Simulation summary

Task: estimate the GGA-PBE result for a (1 1 0)-oriented Hf₂RuNi surface (space group No. 123) (6.8 Å film).
Answer: mean nearest-neighbour (NN) spacing 2.696 Å, slab thickness d between the centres of the outermost atoms 4.585 Å and minimum atomic pair distance r_min 2.601 Å

Task: estimate the GGA-PBEsol result for a (1 1 0)-oriented RuIrZnSn surface (space group No. 99) (8.8 Å film).
Answer: mean nearest-neighbour (NN) spacing 2.619 Å, slab thickness d between the centres of the outermost atoms 7.154 Å and minimum atomic pair distance r_min 2.571 Å

Task: estimate the GGA-PBE result for a two-dimensional structure of Ga₄Se₃S.
Answer: mean nearest-neighbour (NN) spacing 2.451 Å, geometric thickness (center to center of the outermost atoms) 4.882 Å, unit-cell parameter a 3.778 Å, cell parameter along the b axis 6.533 Å, average nearest-neighbor distance around Se (CN = 3) 2.493 Å and average nearest-neighbor distance around S (CN = 3) 2.398 Å

Task: estimate the GGA-PBEsol result for a (0 0 1)-oriented VW₂ surface (space group No. 69) (13.0 Å film).
Answer: mean nearest-neighbour (NN) spacing 2.586 Å, slab thickness d between the centres of the outermost atoms 10.59 Å and minimum atomic pair distance r_min 2.557 Å